Computed values

Q: What does r²SCAN give for Zr2CdZnAl4 (P4/mmm)?
A: The electrical resistivity of a square nanowire 8 nm wide at 300 K (r2SCAN) is 24.4 micro-ohm cm.

Task: estimate the r2SCAN+rVV10 result for NaAg2YCl6 (No. 148).
Answer: formation energy from the elements -1.76 eV per atom

Task: estimate the HSE06 result for CsLiHfTe3 (No. 63).
Answer: calculated lowest direct bandgap 1.00 eV

Task: estimate the r²SCAN result for NaCu3O2 (No. 72).
Answer: m*_DOS,e 1.888 m₀, smallest principal value of the conduction-band effective mass tensor 0.882 m₀, maximum directional electron effective mass 1.927 m₀, splitting between the lowest and next conduction bands at the conduction band minimum 0.50 eV, density of states effective mass of holes m_dh 2.667 m₀ and hole effective mass in the lightest direction 0.845 m₀

Task: estimate the LDA result for Pt2AuBi2Te2 (No. 160).
Answer: ρ_calc 12.50 g/cm3 and total density of states (TDOS) at E_F 0.44 per eV per atom

Task: estimate the r²SCAN result for PbTh2N2 (No. 139).
Answer: ρ_calc 9.71 g/cm3, E_hull (compound itself excluded from the hull) -24 meV atom⁻¹, cohesion energy 6.41 eV per atom and total density of states (TDOS) at E_F 0.46 per eV per atom

When ReBe2 (P63/mmc) is measured, the density is 11.632 g/cm³ (X-ray density).
Q: What does r²SCAN give for C14 ReBe2?
A: The ρ_calc is 11.61 g/cm3, the E_hull (compound itself excluded from the hull) is -208 meV atom⁻¹, the cohesion energy is 5.45 eV per atom and the total density of states (TDOS) at E_F is 0.33 per eV per atom.

Q: What does r²SCAN give for CaZn3O4 (No. 6)?
A: The formation energy from the elements is -1.95 eV per atom.

Q: What does r²SCAN give for CaZnTi2O6 (R3)?
A: The magnetic moment per atom is 0.00 μB per atom.

Task: estimate the r2SCAN, with a whole hole result for ZrSiO4 (No. 141) (element: Si, hole: whole).
Answer: energy of the first inflection in the silicon K-edge XANES in the full core-hole (FCH) approximation 1844.1 eV, position of the first Si K-edge XANES peak (full core hole) 1847.6 eV, Si K-edge XANES first-peak cross section (full core hole) 0.435 Mb and energy of the strongest Si K-edge peak (full core hole) 1847.6 eV

Task: estimate the linear response in PBEsol result for LiBe2P2 (No. 164).
Answer: electron-phonon coupling constant 0.70

Task: estimate the r²SCAN result for NaLaSiO4 (No. 62).
Answer: average volume per atom 14.6 Å³/atom